Simulation summary

| Crystal | Space group | Case | measured | Theory | Magnetic moment [μB per atom] |
|---|---|---|---|---|---|
| Fe$_{2}$CoNi | P4/mmm | - | - | DFT (PBE) | 1.99 |
| Fe2Ni | I4/mmm | - | - | DFT (PBEsol) | 1.86 |
| PtSi | - | (010) slab, roughly 7 Å in thickness, outermost Pt sites occupied by Ti | - | DFT-LDA | 0.00 |
| Pd$_{5}$Ni | P$\bar{3}$m1 | (10$\bar{1}$0) facet, film thickness 4.8 Å | - | DFT (PBE) | 0.31 |
| CoFe | - | (110) slab, ca. 10 Å thick | - | DFT (PBEsol) | 2.24 |
| L12-ordered Fe$_{3}$Pd | - | (111) facet, film thickness 8.5 Å | - | DFT (PBEsol) | 2.13 |
| CoCu$_{2}$ | I4/mmm | (001) facet, film thickness 16.9 Å | - | RPBE | 0.55 |
| VPt3 | Pm-3m | (111) surface, 13.6 Å film | - | LDA (VWN) | 0.25 |
| FeCoNi | - | (100) slab, ~12 Å thick ({0001} of the parent hexagonal lattice) | - | DFT (PBE) | 1.45 |
| FeCoB$_{2}$ | Amm2 | (010) facet, film thickness 7.2 Å | - | DFT (PBE) | 0.44 |
| CoPt2Ni | Pmmm | (110) surface, 8.6 Å film | - | DFT (PBEsol) | 0.83 |
| NdN | Fm-3m | - | saturation moment per atom 1.55 μB (NaCl type, 0 K) | r2SCAN meta-GGA | 1.50 |
| NiClI | R3m | atomically thin sheet, N = 3 layers | - | DFT-LDA | 0.58 |
| FeBiSbTe$_{4}$ | R3m | atomically thin sheet, N = 2 layers | - | rev-vdW-DF2 | 0.55 |
| Gd$_{2}$O$_{2}$Se | I4/mmm | (101) facet, film thickness 7.3 Å | - | DFT (PBEsol) | 2.80 |
| CoNb2O6 | C2/m | - | - | DFT (PBEsol) | 0.33 |
| MnNiS$_{2}$ | R$\bar{3}$m | (10$\bar{1}$0) facet, film thickness 4.8 Å | - | DFT-LDA | 0.35 |
| PdPt$_{2}$Ni | Pmmm | - | - | WC | 0.40 |
| CoCu | Pmmn | - | - | DFT (PBEsol) | 0.78 |
| LaMnFeGe$_{2}$ | I$\bar{4}$m2 | - | - | DFT (PBE) | 0.53 |
| NiPt | - | (110) slab, roughly 12 Å in thickness, a {100} face of the cubic parent, outermost platinum substituted with copper | - | DFT (PBEsol) | 0.47 |
| C2/c FeSiO$_{3}$ clinopyroxene | - | - | - | PBE0 | 0.80 |
| D019 Fe3Ga | P63/mmc | - | - | PW91 | 1.57 |
| MgMnGe | P4/nmm | (100) facet, film thickness 9.7 Å | - | vdW-DF-C09 | 0.80 |